Computed values

r2SCAN predicts that Nb4GdSe8 (P6_3/mmc, #194) has an enthalpy of formation of -1.26 eV atom⁻¹.

r²SCAN+rVV10 predicts that LiMg3IrPtGa2 (P-3m1) has a shear modulus of 36 GPa and a modulus of elasticity of 96 GPa.

r²SCAN+rVV10 gives YSbSe2 (R-3m, #166) a net spin moment of 0.00 Bohr magnetons per atom.

r2SCAN predicts that Cu4Ge3O12As (Pmm2, #25) has a volumetric mass density of 4.94 g/cm^3, a formation energy ΔEcp relative to the most competing phases of 77 meV atom⁻¹ and a cohesive energy of the solid of 4.45 eV atom⁻¹.